Simulation summary

Task: estimate the result of a mean-field microkinetic model on optB88-vdW//rev-vdW-DF2 (worse than guessing on published processes) for thermal ALD of ScSi on Sc/Si-terminated ScSi(010) (axes c < a < b) from Sc(Me-amd)Cp2, then SiH4, then H2 (doses: 10 Pa for 2 s then 100 Pa for 10 s then 100 Pa for 10 s, with 5 s purges, Me-amd: N,N'-dimethylacetamidinate) (remark: this model missed its lab check; the model has no silicide that is richer in Si; the precursor already loosens a ligand as it lands; the model has no sink for the precursor's carbon, so any that stays limits growth; saturation is unsure, as dense layers rebuild the surface; no growth of ScSi, with solid SiC favoured; that may be false, as this functional puts deposition too far uphill; not yet steady).
Answer: net per-cycle Sc growth at 400 °C 0.028 atoms/nm²